Calculated properties

Within DFT-PBEsol, HfNi<sub>5</sub> (space group Cmmm, No. 65) (under biaxial strain of +1.5% in the (100) plane) (remark: doubtful: the average over energy may be far from the value at the Fermi level itself, and can even change the other way) is found to have a density of states within about 0.2 eV of the Fermi level of 1.035 states/eV per atom.
CoPdAg<sub>2</sub>In (space group P3m1, No. 156) was studied in DFT-r2SCAN, where its density of states within about 0.2 eV of the Fermi level equals 0.495 states/eV per atom, its spin polarisation near the Fermi level equals -25.52 % and its largest spin moment on one atom equals 2.090 μB.